With DFT (r2SCAN), we obtain for Ba₂LiAuAs₂ (barium lithium gold arsenide) (P6̄m2) (under biaxial strain of +1% in the (101̄0) plane) a mean atomic volume of 27.8 Å3/atom.

Calculations on Pb₂ZnBeSbPAs₂ (P1) with PET-MAD-S 1.6 (machine-learned potential) yield an E_f of -0.07 eV/atom.

Calculations on Mo₂Ta₂CN₃ (Pmm2) with DFT-PBEsol yield a resistivity ρ at 300 K of 17.3 μΩ-cm.

Calculations on Mo₈Al₃B (molybdenum aluminum boride) (P422) with DFT (r2SCAN) (remark: without LO-TO splitting) yield an ω_max(Γ) of 554 cm⁻¹.

With PET-OMat-S (machine-learned potential), we obtain for SrAuCuGe₂ (strontium gold copper germanide) (I4̄m2) (under biaxial strain of +0.75% in the (001) plane) a mean atomic volume of 20.7 Å3/atom.

Calculations on NbAg₃S₂Se₂ (Cmm2) with vdW-DF3-opt1 yield an E_f of -0.43 eV/atom.

With DFT (LDA), we obtain for Mo₃Si₂ (molybdenum silicide) (P4/mbm) a mean atomic volume of 13.9 Å3/atom.

With DFT-PBEsol, we obtain for CuSnAsSb (R3m) an E_f of 0.13 eV/atom.

Calculations on CuRhPt4Al6 (I4/mmm) with BEEF-vdW yield an E_f of -0.81 eV/atom.

With rSCAN, we obtain for rock-salt MgO (+2.25% uniaxial deformation along [111], cell otherwise fixed) a strain energy Es of 5.220 meV/atom and an axial stress under uniaxial loading (tensile positive) of 8.197 GPa.

With hybrid DFT (HSE06), we obtain for Mo₂SiP (Pmn2₁) a mean atomic volume of 14.4 Å3/atom.

Calculations on MgBi₂F₁₂ (magnesium bismuth fluoride) (P1̄) with PET-MAD-S 1.6+D3(BJ) (machine-learned potential) yield a mean atomic volume of 13.5 Å3/atom.